Simulation summary

Compound & Symmetry & Case & Functional & Remark & Energy relative to the P-3m1 order with 29% unlike pairs [meV/atom] \\
\hline
Ge2Au2Te5 & P3m1 & - & r²SCAN & doubtful: it includes the strain energy of another functional's geometry & 6.619 \\
Y$_{2}$Ge$_{2}$Te$_{5}$ & P3m1 & P3m1 ordering, 43% unlike pairs & PET-MAD-S 1.6 (machine-learned potential) & doubtful: it includes the strain energy of another functional's geometry & 11.39 \\
Ge$_{2}$As$_{2}$Te$_{5}$ & P3m1 & P3m1 ordering, 14% unlike pairs & MACE-MPA-0 (machine-learned potential) & doubtful: it includes the strain energy of another functional's geometry & 5.419 \\
Ge2Sc2Te5 & P3m1 & - & PET-OMat-S (machine-learned potential) & doubtful: it includes the strain energy of another functional's geometry & -21.91 \\
Ge2V2Te5 & P3m1 & - & PET-OMat-S (machine-learned potential) & doubtful: it includes the strain energy of another functional's geometry & -16.41 \\